Calculated properties

crystal & symmetry & system & theory & remark & result \\
\hline
Pb3TeO4I2 & Amm2 & - & HSE06 & - & calculated minimum direct energy gap 2.966 eV \\
ordered In₀.₅Ga₀.₅S₀.₅Te₀.₅ & R3m & 2D slab, number of layers: 1 & HSE06+D3 & doubtful & electron affinity χ 4.09 eV \\
PbMg₄P₂As₂ & P4/mmm & neutral Pb self-interstitial (Pbᵢ), periodic cell with 36 atoms & r²SCAN & - & DOS within ~0.4 eV of E_F 0.397 states/eV per atom \\
CoTi₂ & Fd-3m & - & HSE06 & - & formation energy -0.08 eV/atom \\
Pd₂Pt₃Fe₄ & C2/m & (001) facet, d_slab = 7.7 Å & SevenNet-l3i5 (machine-learned potential) & - & γ_surf 1.91 J m⁻² \\
WMoSSe3 & - & neutral Se vacancy (site 2 of 3) in a sheet, 36-atom cell & r2SCAN+D3(BJ)-ATM & doubtful & E_vac − E_VBM 5.72 eV \\
Al₆TeSe₅ & - & 2D slab & PET-MAD-S 1.6 (machine-learned potential) & - & E_mix (reference: AlTe and AlSe sheets of the same type) 7.273 meV per atom \\
orthorhombic barium metasilicate & - & Lu dopant on a Ba site (Lu_Ba), with 25% lutetium & HSE06 & - & calculated largest spacing between adjacent energy levels near the Fermi level 4.487 eV; calculated HOMO-LUMO energy gap ΔE_HL 0.000 eV \\
cubic perovskite strontium ferrate(IV) & Pm-3m & Zr dopant on a Sr site (Zr_Sr), with 25% zirconium & SCAN+rVV10 & - & DOS within ~0.4 eV of E_F 0.195 states/eV per atom; spin polarisation in the vicinity of the Fermi level 28.47 %; total spin magnetic moment of the cell 17.96 Bohr magnetons; largest atomic spin magnetic moment 3.787 Bohr magnetons \\
In₂Ag₃Au₄ & C2/m & (100) facet, d_slab = 8.8 Å & HSE06 & doubtful & DOS within ~0.2 eV of E_F 0.259 states/eV per atom \\
In₂AuBaSi & I4mm & - & PET-MAD-S 1.6 (machine-learned potential) & - & C44 37.65 GPa; Voigt-Reuss-Hill Poisson ratio ν_VRH 0.280; isotropic aggregate V_P 3.551 km/s; polycrystalline transverse sound velocity 1.964 km/s; elastic-constant Debye temperature T_D 222.3 K \\
ordered Cd₀.₈Hg₀.₂S₀.₈Se₀.₂ & R3m & (11-20) facet, d_slab = 6.2 Å & r²SCAN & - & electron affinity χ 4.14 eV \\
Ga₃K & F222 & Ge dopant on a Ga site (Ge_Ga) (4-fold site), substituted fraction x = 1/18 & r²SCAN & - & ΔE_sub 0.67 eV \\
ScZrTaO6 & P42nm & (100) surface, 9.6 Å film & PBEsol & - & γ_surf 1.17 J m⁻² \\
calcium silicon nitride (CaSiN₂) & I-42d & (110) facet, d_slab = 7.4 Å & r²SCAN & - & electron affinity χ 1.50 eV \\
Ga₇NP₃As₃ & Cm & Sb dopant on a P site (Sb_P) (site 2 of 3), substituted fraction x = 1/9 & PBE0 & doubtful: the cells may differ in a second way, such as a distortion that only some of them made, so their differences needn't come from the stated change & calculated largest spacing between adjacent energy levels near the Fermi level 1.504 eV; calculated HOMO-LUMO energy gap ΔE_HL 1.504 eV \\